Simulation summary

Calculations on ZnO in P63mc (wurtzite structure, in compression along [2-1-10], other stresses relaxed) with r²SCAN yield a transverse strain along [0001] at 12% compressive strain of 2.7 %.